DFT results

## orthorhombic NbWMoSi6 (Fmm2, #42), (001) plane strained biaxially by -2.4%
r2SCAN meta-GGA results
distance from niobium to the furthest atom in its first coordination sphere: 2.646 Å
strain along the (001) plane normal: 0.722 %

## CuO, freestanding sheet, same cell size and shape as SnO
GGA-PBE results
nearest-neighbor distance averaged over all atoms: 1.942 Å
thickness d from the bottommost to the topmost atom: 0.543 Å
average distance from the Cu site to its 4 nearest neighbors: 1.942 Å

## zinc-blende GaBi
PBE+D3(BJ) results
volume: 33 Å³ per atom

## hexagonal TiSiC2 (P63mc, #186)
TPSS results
enthalpy of formation: -0.2 eV atom⁻¹

## monoclinic W3Ge2Si4 (Cm, #8), (100) plane strained biaxially by +0.75%
r2SCAN meta-GGA results
volume: 14 Å³ per atom

## PbSn2SSe2 (P3m1)
PET-OMAD-S (machine-learned potential) results
compression modulus: 53 GPa

## trigonal CsLi3S2 (P-3m1, #164)
PBE+U results
hole effective mass (harmonic mean over directions): 2.594 mₑ

## cubic LiGa (Fd-3m, #227)
GGA-PBEsol results
electronic DOS in a window of about ±0.2 eV centered on the Fermi energy: 0.182 states/eV per atom
⟨v_F⟩: 5.398 10⁵ m/s
Voigt–Reuss–Hill shear modulus: 29.29 GPa
E_Hill: 72.92 GPa
elastic tensor component C11: 66.70 GPa
elastic tensor component C12: 38.15 GPa

## monoclinic SnSi3O8 (C2/m, #12), at 3 GPa
WC results
theoretical lowest direct band-gap energy E_dir: 3.030 eV

## trigonal Cd3Se2Te (P3m1, #156), +3.6% [1-100]/[11-20] shear strain
PBE0 results
theoretical lowest direct band-gap energy E_dir: 1.213 eV

## monoclinic Fe2CoNi (P2/m, #10)
PET-OMat-S (machine-learned potential) results
remark: without LO-TO splitting
ω_max(Γ): 291 1/cm

## trigonal SnCd3O4 (P3m1, #156)
PET-OMat-S (machine-learned potential) results
volume: 17 Å³ per atom

## monoclinic MgCdCl4 (P2/m, #10)
PBEsol+D3 results
theoretical lowest direct band-gap energy E_dir: 3.889 eV

## Cu3VSe4 (P-43m)
WC results
volume: 21 Å³ per atom

## tetragonal Tm2GdMn6Ge6 (I4/mmm, #139)
PBE+U results
enthalpy of formation: -0.5 eV atom⁻¹

## rhombohedral CdZnTe2 (R3m, #160), (0001) plane strained biaxially by -1.5%
HSE06@PBE results
theoretical lowest direct band-gap energy E_dir: 1.711 eV

## orthorhombic Y2In3AlN6 (Pmm2, #25), at 4 GPa
GGA-PBEsol results
volume: 12 Å³ per atom

## tetragonal NaMnWO4 (P4122, #91)
r2SCAN meta-GGA results
largest single-site spin moment (m_max): 4.430 μ_B

## orthorhombic In4B4As3Sb5 (Pmm2, #25), uniaxial strain ∥ [100]: -0.75%
r2SCAN meta-GGA results
a-axis length: 3.938 Å
b: 3.994 Å
unit-cell parameter c: 24.17 Å
calculated density: 5.837 g/cm³
nearest-neighbor distance averaged over all atoms: 2.390 Å
smallest first-neighbour distance of antimony: 2.340 Å

## gamma-TiCu (P4/nmm)
GGA-PBEsol results
electronic DOS in a window of about ±0.2 eV centered on the Fermi energy: 0.598 states/eV per atom
⟨v_F⟩: 3.828 10⁵ m/s

## monoclinic TaNbO5 (Pm, #6), uniaxial strain ∥ [001]: +1.5%
MACE-MPA-0 (machine-learned potential) results
remark: doubtful
strain energy: 1.211 meV atom⁻¹
uniaxial stress σ (positive in tension): 1.705 GPa

## hexagonal Hf3Co3GeSi2 (P-6, #174)
rVV10 results
electronic DOS in a window of about ±0.2 eV centered on the Fermi energy: 0.678 states/eV per atom
electron spin polarization in an energy window around E_F: 4.53 %
largest single-site spin moment (m_max): 0.262 μ_B

## monoclinic TaNbV2O10 (Pm, #6)
GGA-PBEsol results
theoretical electronic band gap: 0.8 eV

## RhH3 (R-3c)
HSE06@PBE results
theoretical electronic band gap: 0.2 eV